Computed values

InGa$_{2}$AlP$_{4}$ (I$\bar{4}$), point defect Ga$_\text{In}^{×}$, 40-atom supercell, elemental reference states | r2SCAN | formation energy: -0.29 eV
In2Ga5GeP2As6 (Amm2), far pair | r2SCAN | calculated gap between the highest occupied and lowest unoccupied levels: 0.000 eV
UAs (001) surface (Fm$\bar{3}$m), 11.4 Å thick film | rVV10 | magnetic moment per atom: 1.23 μ_B/atom
NbNi2 (P63/mmc), neutral Ni vacancy (site 1 of 2), 36-atom cell | r2SCAN | density of electronic states g(E) within roughly 0.4 eV on either side of the Fermi level: 1.257 states/eV per atom
Mg$_{4}$PtPdGe$_{2}$ (11$\bar{2}$0) surface (P$\bar{6}$m2), 8.8 Å thick film | PBEsol | density of electronic states g(E) within roughly 0.2 eV on either side of the Fermi level: 0.229 states/eV per atom
Rb$_{2}$OsO$_{2}$F$_{4}$ (C2/m) | HSE06 (remark: doubtful: two programs disagree under PBEsol) | mean NN distance: 2.129 Å | lattice parameter along the a axis: 10.23 Å | lattice constant b: 6.187 Å | lattice parameter c: 4.896 Å | average distance between Rb and its 12 nearest neighbours: 3.085 Å
Pd$_{7}$SnSb$_{2}$ (Fmmm), point defect Cd$_\text{Sb}$, 1 of 6 replaced | r2SCAN | lattice parameter along the a axis: 5.692 Å | lattice constant b: 5.695 Å | lattice parameter c: 22.09 Å | average of the 8 shortest interatomic distances from the doping site: 2.747 Å | relative change in mean atomic volume: -0.178 %
FePdNi$_{4}$ (110) surface (C2/m), 12.8 Å thick film | HSE06 | density of electronic states g(E) within roughly 0.2 eV on either side of the Fermi level: 0.274 states/eV per atom | DOS spin polarization near E$_{F}$: -27.08 % | highest spin magnetic moment among all atomic sites: 3.501 Bohr magnetons
SrMgC$_{4}$ (C2/m) | r2SCAN+D4 | conduction-band effective mass: 0.47 m_e
TiMo$_{5}$Al$_{2}$ (P$\bar{4}$m2), point defect Si$_\text{Al}$, 1 of 8 replaced | PBEsol | density of electronic states g(E) within roughly 0.4 eV on either side of the Fermi level: 0.590 states/eV per atom
AuSn$_{4}$Sb$_{2}$ (100) surface (C2/m), 5.9 Å thick film | r2SCAN | mean NN distance: 2.854 Å | slab thickness d between the centres of the outermost atoms: 4.622 Å | shortest interatomic distance d$_{min}$: 2.793 Å
LaPdIn (P31m), point defect Pd$_\text{La}^{×}$, 27-atom supercell | PBEsol | density of electronic states g(E) within roughly 0.4 eV on either side of the Fermi level: 0.654 states/eV per atom